DFT results

Compound  Space group  System  Method  Remark  Result
Zr2Ni12Si7  P-3  As substituting for Si (6-fold site), 1 in 14  HSEsol  -  electronic density of states near the Fermi level (within about 0.4 eV) 0.350 states/eV per atom
tetragonal PtTiBa  P4/nmm  Au incorporated on the Pt sublattice, substituted fraction x = 1/8  r2SCAN  -  electronic density of states near the Fermi level (within about 0.4 eV) 1.080 states/eV per atom
TiF  -  Br substituting for F in a sheet, 1 in 18  HSE06  -  electronic density of states near the Fermi level (within about 0.4 eV) 0.269 states/eV per atom
hexagonal FeTaGe  P6̄2m  Al incorporated on the Ge sublattice (next to 6 Fe and 3 Ta), Al doping level: 16.7%  optB88-vdW  doubtful: the result may owe much to the strain of another method's geometry  electronic density of states near the Fermi level (within about 0.4 eV) 0.509 states/eV per atom; net μ_spin per cell 8.401 Bohr magnetons
Nb2Fe3Al  P63/mmc  -  r2SCAN  -  electronic density of states near the Fermi level (within about 0.4 eV) 0.768 states/eV per atom; spin polarisation near the Fermi level 48.54 %; G_VRH 104.2 GPa; VRH Young's modulus 261.6 GPa; elastic stiffness c11 357.2 GPa; elastic stiffness c12 100.2 GPa
orthorhombic distrontium copper trioxide  Immm  vanadium incorporated on the Sr sublattice, substituted fraction x = 1/10  HSE06  doubtful: the cells may be in different spin or electronic states, so their differences needn't come from the stated change  electronic density of states near the Fermi level (within about 0.4 eV) 0.015 states/eV per atom
monoclinic Sb₈Se₃  C2/m  S incorporated on the Se sublattice (3-fold site), substituted fraction x = 1/9  r2SCAN+rVV10  -  electronic density of states near the Fermi level (within about 0.4 eV) 0.150 states/eV per atom
rhombohedral Pt₁₀Na₃Si₅  R32  Ag incorporated on the Pt sublattice (site 1 of 3), substituted fraction x = 1/20  r2SCAN+SOC  -  electronic density of states near the Fermi level (within about 0.4 eV) 0.287 states/eV per atom